Simulation summary

A freestanding sheet of GaSF (Pnnm) (4-layer slab) was studied in r2SCAN-L, where its EA equals 4.9 eV.

Within PBEsol, a neutral aluminum-on-gold antisite defect (Al_Au) in HfAuAl (P-6m2) (36-atom simulation cell) is found to have a density of electronic states g(E) within roughly 0.4 eV on either side of the Fermi level of 0.480 states/eV per atom.